1. Cd3Fe on amorphous Al2O3: r²SCAN with HSE06 band edges (remark: a learned potential made the glass; doubtful) Schottky barrier to the valence band 4.45 eV
2. amorphous Si0.6Ga0.4O1.8 on GaN: r²SCAN with hybrid band edges (remark: a learned potential made the glass) ΔE_v (barrier for holes from GaN into Si₀.₆Ga₀.₄O₁.₈) 1.90 eV